HSE06 gives a substitutional boron atom next to a substitutional indium atom in diamond cubic Si (charge -1, spin 1/2, about C3v symmetry, nucleus: Si with 4 Si at 2.35 to 2.36 Å, 6.25 Å from the atom with the most spin, mean of 3 alike) (remark: the isotropic part lacks core polarization) an isotropic ²⁹Si hyperfine coupling a of -5.52 MHz and an axial ²⁹Si hyperfine coupling b (A∥ = a + 2b) of -2.85 MHz.